Compound  System  Method  Remark  Result
amorphous multicomponent oxide with In, Ga and Zn cations in a mole ratio of 1:1:2  O atom (bonded to 2 In and 1 Zn at 1.93 to 2.17 Å), quenched, defect-free, sample ID 2  r2SCAN  such values missed their lab check; a learned potential made the glass  ¹⁷O NMR quadrupolar coupling parameter C_Q 6.29 MHz; quadrupole asymmetry parameter η 0.15
amorphous In-Ga-Zn oxide (In:Ga:Zn = 1:3:6)  O atom (bonded to 2 Ga and 1 Zn; 2.51 Å from the defect) at an O vacancy (charge +2; the missing O was bonded to 1 Ga and 3 Zn; nearest metals Zn at 2.0 Å, Zn at 2.5 Å, Zn at 2.7 Å, Ga at 2.8 Å and Ga at 3.1 Å)  HSE06 on r2SCAN geometries  such values missed their lab check; a learned potential made the glass; includes a lasting rearrangement of the glass  ¹⁷O NMR quadrupolar coupling parameter C_Q 6.15 MHz
amorphous InGaZnO4  O atom (bonded to 1 In and 3 Ga at 1.85 to 2.17 Å), defect-free, quenched sample 5  LAK on r2SCAN geometries  such values missed their lab check; a learned potential made the glass; the sign means little, as η is near 1  ¹⁷O NMR quadrupolar coupling parameter C_Q 2.83 MHz
amorphous In-Ga-Zn oxide (In:Ga:Zn = 2:1:1)  O atom (bonded to 4 In at 2.16 to 2.22 Å), defect-free, quenched sample 3  HSE06 on r2SCAN geometries  such values missed their lab check; a learned potential made the glass  ¹⁷O NMR quadrupolar coupling parameter C_Q -1.26 MHz
amorphous multicomponent oxide with In, Ga and Zn cations in a mole ratio of 1:3:2  O atom (bonded to 1 In, 1 Ga and 1 Zn at 1.86 to 2.12 Å), quenched, defect-free, sample ID 4  r2SCAN  such values missed their lab check; a learned potential made the glass; the sign means little, as η is near 1  ¹⁷O NMR quadrupolar coupling parameter C_Q 5.84 MHz; quadrupole asymmetry parameter η 0.91
amorphous multicomponent oxide with In, Ga and Zn cations in a mole ratio of 5:1:3  O atom (bonded to 3 In and 1 Zn; 2.46 Å from the defect) at interstitial H (charge -1; as H on metal; nearest metals In at 1.9 Å, In at 2.1 Å, Ga at 2.2 Å, Zn at 3.0 Å and Zn at 3.1 Å)  r2SCAN  such values missed their lab check; a learned potential made the glass; usually not the lowest form at this charge  ¹⁷O NMR quadrupolar coupling parameter C_Q 3.26 MHz; quadrupole asymmetry parameter η 0.38
amorphous multicomponent oxide with In, Ga and Zn cations in a mole ratio of 4:1:1  O atom (bonded to 2 In and 1 Zn at 1.92 to 2.04 Å), quenched, defect-free, sample ID 2  LAK on r2SCAN geometries  such values missed their lab check; a learned potential made the glass  ¹⁷O NMR quadrupolar coupling parameter C_Q 4.37 MHz
amorphous multicomponent oxide with In, Ga and Zn cations in a mole ratio of 4:2:3  O atom (bonded to 1 In, 1 Ga and 2 Zn at 1.97 to 2.23 Å), quenched, defect-free, sample ID 5  LAK on r2SCAN geometries  such values missed their lab check; a learned potential made the glass; the sign means little, as η is near 1  ¹⁷O NMR quadrupolar coupling parameter C_Q 1.25 MHz